Q: What does HSE06 (partly with r2SCAN force constants) + T-matrix and Boltzmann transport give for carbon-site fluorine in 4H-carborundum (4H, hexagonal carbon site, +3 charge state, defect density 1e20 cm⁻³, electron-phonon scattering neglected, isotropic average) (remark: the same calculation in r2SCAN missed its lab check on dopants that give free carriers; the defect's scattering is probably a little low; rough, as a distortion around the defect is nearly unstable)?
A: The lattice thermal conductivity at 300 K (with only the defect's force-constant change) is 195 W/(m K).

Task: estimate the RPBE ΔSCF on r2SCAN+rVV10 geometries result for a Br atom (bonded to Hf, and to 2 Cu of the surface; one of 2 alike) of intact adsorbed HfBr4 on clean Cu(111) (1.14 nm⁻² coverage) (remark: not checked against measurements).
Answer: core-level Br 3d5/2 binding-energy shift (relative to Br bonded to Hf in gaseous HfBr4, after adding the adsorbate-free surface's work function) -2.39 eV

Task: estimate the PBEsol on HSE06 geometries result for the fluorine–nitrogen complex (F_i–N_O) in c-diindium trioxide (charge -1, spin 1/2, about C1 symmetry, nucleus: N with 3 In at 2.13 to 2.19 Å, part of the defect and with the most spin) (remark: a lower, rearranged state exists).
Answer: isotropic ¹⁴N hyperfine coupling a 19.8 MHz, axial ¹⁴N hyperfine coupling b (A∥ = a + 2b) 32.3 MHz, quadrupole coupling eQVzz/h of ¹⁴N 4.53 MHz and net spin on the atom (in its Voronoi cell) 0.749 electrons

Q: What does B2GP-PLYP-D3(BJ)//ωB97X-D3(BJ) give for the electron-induced loss of a singly charged chlorine cation from gas-phase NClBr2 leaving neutral NBr2 and 2 free electrons (remark: not checked against measurements)?
A: The thermochemical threshold energy at 0 K is 14.44 eV.

Task: estimate the harmonic transition-state theory on rev-vdW-DF2 result for MoO2Cl2* dissociation into MoOCl2* and O* on the Si-terminated (112) surface of tetragonal MoSi2 with 8.1 preadsorbed Cl atoms per nm² (in-plane cell area 1.24 nm²) (remark: this method missed its lab check on clean surfaces' barriers; the layer has a lower arrangement that the search missed; the surface itself rearranges; the layer rearranges into a higher form than its reference, and a lower one may exist; may include a further rebuilding of the surface; may be too fast, as any rise to the separated fragments isn't counted).
Answer: log10 of the reaction probability per collision from the gas (300 °C, if the layer doesn't block it) -0.5

Task: estimate the LC-ωPBE-D3(BJ)/SMD//B3LYP-D4 result for aqueous acid attack by H3O⁺ on cluster-modeled HfO2 (Hf(OH)3-OHf(OH)3) with hydrolytic Hf-O bond rupture (no further explicit waters, etchant at 1 mol/L, hydrolysis) (remark: this method missed its lab check; the change with temperature is unreliable; the metal has fewer neighbors than in many solids, so may react far more easily than its film; the metal may hold too few waters; with so few waters the separated reactants lie too high, so the etchant seems too reactive; ωB97M-V's barriers on metals are below measured ones; forms with a further bridge, which can be much lower, were left out).
Answer: log10 of the Eyring rate per bond in s⁻¹ (80 °C, 1 mol/L of etchant) 3.4 and log10 of the Eyring rate per bond in s⁻¹ (160 °C, 1 mol/L of etchant) 5.0

Task: estimate the r2SCAN on HSE06 geometries result for the carbon–carbon complex (C_Si–C_Si) in beta-trisilicon tetranitride in P63/m (charge -1, spin 1/2, about C1 symmetry, nucleus: C with 3 N at 1.29 to 1.47 Å, part of the defect, 3.67 Å from the atom with the most spin) (remark: this charge is never the stable one; in a test radical the isotropic part was over 25% off the all-electron value).
Answer: isotropic ¹³C hyperfine coupling a 9.54 MHz and axial ¹³C hyperfine coupling b (A∥ = a + 2b) 4.42 MHz

Q: What does r2SCAN+rVV10 give for charge-compensated La/Sc co-doped polar orthorhombic Hf0.5Zr0.5O2 (Pca2_1) with La on 3.12% and Sc on 3.12% of cation sites and vacancies on 1.56% of O sites (zero stress, single Hf15Zr15LaScO63 SQS, homogeneous polarization switching via Pbcm, O ions crossing the cation planes)?
A: The volume per cation site (at the transition state) is 33.02 Å³ and the computed band gap (at the transition state) is 3.9 eV.

Task: estimate the PBE0-D3(BJ)//ωB97X-D3(BJ) result for gaseous Mo(EtCp)(CO) (name: carbonyl(ethylcyclopentadienyl)molybdenum).
Answer: electronic energy of the sextet relative to the doublet 0.10 eV and electronic energy of the quartet relative to the doublet 0.29 eV

Q: What does DFT-r2SCAN give for an O atom (bonded to 3 In and 1 Ga at 1.88 to 2.33 Å) in a-InGaZnO (In:Ga:Zn = 3:1:1) (sample 1, generated by quenching, no defect introduced) (remark: such values missed their lab check; a learned potential made the glass)?
A: The quadrupole coupling C_Q of ¹⁷O is 3.36 MHz and the field-gradient asymmetry η is 0.74.

Task: estimate the RPBE on r2SCAN geometries result for vanadium-site cobalt in divanadium nitride (V2N) in P-31m (element-rich limits at μi = μi(pure element) or where a vacancy formation energy reaches zero, other compounds neglected) (remark: not checked against measurements).
Answer: solution energy (V-rich, Co from bulk Co) 1.90 eV and solution energy (N-rich, Co from bulk Co) 0.63 eV

Task: estimate the rev-vdW-DF2 result for the elementary step CCC* + * → C2* + C* on Ir(111) (remark: this method missed its lab check).
Answer: activation barrier from the adsorbed reactant 1.05 eV

Task: estimate the DFT-r2SCAN result for an interstitial O2 molecule in amorphous In-Zn oxide (In:Zn = 1:1) (at a site beside a void where it rests at charge 0 as a triplet O2 molecule, with O bonded to Zn at 2.39 Å, and O bonded to Zn at 2.46 Å) (remark: a learned potential made the glass; not checked against measurements, and a related check on crystals missed; one site in one model).
Answer: transition level below conduction band (0/-1) 0.31 eV

Task: estimate the HISS result for O vacancy with added N near the amorphous SiO2/amorphous InGaZnO4 interface (model 2) (5.7 Å from interface 1 on the amorphous SiO2 side) (remark: one site in one model; the same calculation in HSE06 missed its lab check).
Answer: transition level above valence band of amorphous InGaZnO4 (+1/0) 0.72 eV and transition level above valence band of amorphous InGaZnO4 (0/-1) 3.12 eV

Q: What does B2GP-PLYP-D3(BJ)//ωB97X-D3(BJ) give for the gas-phase dissociative electron attachment e⁻ + SiMe(OH) → SiMe⁻ + OH (remark: not checked against measurements)?
A: The thermochemical threshold energy at 0 K is 4.45 eV.

Q: What does LAK + Boltzmann transport with a constant mean free path give for ZrIr3B4 in P63/m (r2SCAN structure) (remark: the same calculation in r2SCAN missed its lab check; so anisotropic that a polycrystal's value can lie far from the mean)?
A: The ordinary weak-field Hall coefficient at 295 K (negative if electron-like) (field along a) is -4.63 ×10⁻¹⁰ m³/C, the ordinary weak-field Hall coefficient at 295 K (negative if electron-like) (field along c) is 2.69 ×10⁻¹⁰ m³/C and the ordinary weak-field Hall coefficient at 295 K (negative if electron-like) (averaged over directions) is -2.19 ×10⁻¹⁰ m³/C.

Task: estimate the ωB97X-D3(BJ) result for the gas-phase reaction of TiBr4 with HN(CH3)2 to form Ti(N(CH3)2)Br3 by proton transfer and HBr elimination.
Answer: Ti-Br distance (reacting bond in the first reactant) 2.30 Å, Ti-Br Mayer bond order (reacting bond in the first reactant) 1.24, Hirshfeld charge on the Ti in the first reactant 0.30 e, H-N distance (reacting bond in the second reactant) 1.01 Å and H-N Mayer bond order (reacting bond in the second reactant) 0.98

Q: What does DFT (LDA) give for perovskite SrHfO3 with 1 Sc and 1 Nb both substituting for Hf per 8 formula units (lowest arrangement found, stress-free, space group P-1, pseudocubic axes a ≤ b ≤ c, single domain at 0 K and fixed strain) (remark: the same calculation in r2SCAN+rVV10 missed its lab check)?
A: The mean static permittivity is 32.0, the static permittivity along a is 30.8, the static permittivity along b is 33.0 and the static permittivity along c is 32.3.

Task: estimate the rev-vdW-DF2 on r2SCAN+rVV10 geometries result for one H2 molecule in ZrO2 in non-crystalline form (in the ring of 4 Zr and 4 O forming one cell's limiting constriction, whose centre lies 1.55 Å from the nearest atom of the undistorted network, shortest contact 1.33 Å for H···O) (remark: not checked against measurements; a learned potential made the glass; for the intact gas, which may also react with the glass).
Answer: barrier to permeation (highest point of the easiest path through the glass, relative to the free gas) 1.68 eV and barrier to diffusion (highest point of the easiest path through the glass, relative to the lowest site) 1.58 eV

Q: What does RPBE + harmonic transition-state theory on rescaled rev-vdW-DF2 geometries and vibrations give for near-surface B diffusion into the Si-terminated C54-TiSi2(111) slab (axes a < b < c, 1.5 B atoms/nm², from its most stable site up to 2.15 Å deep to that 2.15 to 4.3 Å deep) (remark: not checked against measurements; the clean surface is partly reconstructed)?
A: The log10 of the rate constant in s⁻¹ (200 °C) is -1.4, the log10 of the rate constant in s⁻¹ (300 °C) is 1.1 and the log10 of the rate constant in s⁻¹ (400 °C) is 2.9.

Task: estimate the RPBE//rev-vdW-DF2 result for Ti(CH3CH(CH3)O)4 adsorbed on Al-terminated γ-TiAl(110) (remark: the same calculation in rev-vdW-DF2 missed its lab check).
Answer: adsorption energy (negative if bound) -0.54 eV and formation energy (against Ti(s), CH4(g), H2O(g) and H2(g)) 6.23 eV

Q: What does CCSD(T)//ωB97X-D3(BJ) give for the gas-phase dissociative ionization e⁻ + MoCl4(NH2) → MoCl4⁺ + NH2 + 2 e⁻ (remark: not checked against measurements; some of this molecule's thresholds have a large triples correction)?
A: The thermochemical threshold energy at 0 K is 11.04 eV.

Task: estimate the HSE06 on r2SCAN geometries result for an O atom (bonded to 4 In; 2.75 Å from the defect) at an O vacancy holding one H (charge -1; as H on metal; the missing O was bonded to 4 In; nearest metals In at 1.8 Å, In at 2.0 Å, In at 2.6 Å, In at 2.8 Å and In at 3.4 Å) in amorphous In-Ga-Zn oxide (In:Ga:Zn = 4:1:1) (remark: such values missed their lab check; a learned potential made the glass; it may ionize in a larger cell; metals trap two of the electrons, and in HSE06 such forms are almost never as stable as charge +1).
Answer: quadrupole coupling C_Q of ¹⁷O -1.84 MHz

Q: What does harmonic transition-state theory on RPBE//rev-vdW-DF2 give for c-[C(CHCH)CCHCHCHCH]* + O* → c-[C(CHCH)CCCHCHCH]* + OH* on Mo(321)?
A: The log10 of the forward rate constant in s⁻¹ (200 °C, per site at unit coverages) is 2.8, the log10 of the forward rate constant in s⁻¹ (300 °C, per site at unit coverages) is 4.6, the log10 of the forward rate constant in s⁻¹ (400 °C, per site at unit coverages) is 5.9 and the log10 of the backward rate constant in s⁻¹ (300 °C, per site at unit coverages) is 1.0.

Task: estimate the r2SCAN with half a core hole result for an O atom (neighbours Ga at 1.95 Å (which has 4 O), Zn at 2.11 Å (4 O), Zn at 2.17 Å (5 O), In at 2.20 Å (5 O); 2.24 Å from the defect) at an O vacancy (charge +2; the missing O was bonded to 1 In, 1 Ga and 2 Zn; nearest metals Zn at 1.9 Å, Ga at 2.4 Å, Zn at 2.5 Å, In at 2.6 Å and Ga at 3.4 Å) in amorphous InGaZnO4 (1 eV broadening, energy scale calibrated to ZnO's measured peak) (remark: not checked against measurements; a learned potential made the glass; includes a lasting rearrangement of the glass).
Answer: peak cross-section of the O K-edge absorption (1st of 2 peaks) 1.69 Mb and peak cross-section of the O K-edge absorption (2nd of 2 peaks) 0.45 Mb

Task: estimate the DD-PBE0 on HSE06 geometries result for molybdenum at an interstitial site in monoclinic hafnium(IV) oxide in P21/c (charge +1, spin 1/2, about C1 symmetry, nucleus: O with 4 Hf at 2.14 to 2.36 Å, 2.82 Å from the atom with the most spin).
Answer: isotropic ¹⁷O hyperfine coupling a -25.6 MHz, axial ¹⁷O hyperfine coupling b (A∥ = a + 2b) -5.91 MHz, quadrupole coupling eQVzz/h of ¹⁷O 0.64 MHz and net spin on the atom (in its Voronoi cell) 0.050 electrons

Task: estimate the PBE0-D3(BJ)//ωB97X-D3(BJ) result for the gas-phase dissociative electron attachment e⁻ + InMeCl → InCl + CH3⁻ (remark: not checked against measurements).
Answer: thermochemical threshold energy at 0 K 0.69 eV

Q: What does rev-vdW-DF2 give for H atom transfer from adsorbed HCHO to the Al-terminated RuAl(100) surface, leaving HCO*?
A: The C-H distance in the transition state (breaking bond) is 1.90 Å, the magnitude of the transition state's imaginary frequency (rigid slab) is 468 cm-1, the net Bader charge on the adsorbate in the transition state is -1.66 e and the zero-point correction to the forward barrier is -0.15 eV.

Task: estimate the rev-vdW-DF2 result for atomic H adsorbed on Al/Ni-terminated NiAl(110) precovered with 5.3 CH3 per nm² (0.94 nm² cell).
Answer: shortest bond from adsorbate H to surface Ni 1.68 Å and shortest bond from adsorbate H to surface Al 2.01 Å

Task: estimate the DFT-r2SCAN result for cadmium(II) telluride (CdTe) in F-43m (shear plane (111), shear direction [11-2], remaining stresses zero).
Answer: strain normal to the plane (at 56% shear strain) -5.1 %

Q: What does r2SCAN+rVV10 give for the reaction MoCl5 → MoCl4* + Cl* at a full inhibitor layer of 3-hexyne (bound by hexyne + H* → C6H11*; 2.7 per nm²) on native oxide of molybdenum, modeled as amorphous MoO3 with 4.1 OH per nm² (A = 1.46 nm² per cell) (remark: an unconfirmed saddle; may be too low, as electrons probably enter the slab's coarsely sampled conduction band; one patch of a glass that a learned potential made)?
A: The reacting Mo-O distance at the transition state (shorter of two) is 1.71 Å, the reacting Mo-O distance at the transition state (longer of two) is 2.48 Å, the reacting Cl-Mo distance at the transition state (shorter of two) is 2.32 Å and the reacting Cl-Mo distance at the transition state (longer of two) is 3.31 Å.

Task: estimate the HSE06 (partly with r2SCAN force constants) + T-matrix and Boltzmann transport result for aluminum-site scandium in aluminium nitride (AlN) (defect charge q = 0, orientation-averaged) (remark: the same calculation in r2SCAN missed its lab check).
Answer: threshold defect concentration (lowering the lattice thermal conductivity at 300 K by 10%) 9.2e+18 cm⁻³ and threshold defect concentration (lowering the lattice thermal conductivity at 300 K by 50%) 1.7e+20 cm⁻³